HfZr2SiO8 [Cmm2, #35]; DFT-PBE; formation energy per atom -3.1 eV atom⁻¹
WTa3C4 [R-3m, #166]; PET-MAD-S 1.6 (machine-learned potential); formation energy per atom -0.5 eV atom⁻¹
Sn7MgO8 [I4mm, #107]; MACE-MPA-0+D3(BJ) (machine-learned potential); formation energy per atom -1.6 eV atom⁻¹
HfTi2BaO6 [R32, #155]; vdW-DF-cx (remark: doubtful: it includes the strain energy of another functional's geometry); formation energy per atom -3.2 eV atom⁻¹
NiPtIr3Si5 [P4mm, #99]; DFT-PBE; formation energy per atom -0.3 eV atom⁻¹
AlInScN3 [Cm, #8]; DFT-PBEsol; formation energy per atom -1.0 eV atom⁻¹
WCrO6 [P21/m]; r²SCAN+rVV10 (remark: doubtful: it includes the strain energy of another functional's geometry); formation energy per atom -1.9 eV atom⁻¹
LaSbN2I2 [Pmm2]; PET-OMat-S (machine-learned potential) (remark: doubtful: it includes the strain energy of another functional's geometry); formation energy per atom -0.4 eV atom⁻¹
AuYH2O4 [Pm, #6]; DFT-PBE; formation energy per atom -1.4 eV atom⁻¹
ScAlN2 [Fd-3m]; SevenNet-0 (machine-learned potential); formation energy per atom -1.5 eV atom⁻¹
PbRh6Ge [P-6m2, #187]; DFT-r2SCAN (remark: doubtful: it includes the strain energy of another functional's geometry); formation energy per atom -0.1 eV atom⁻¹
NiTiSi2 [P4/mmm, #123]; DFT-PBEsol; formation energy per atom -0.6 eV atom⁻¹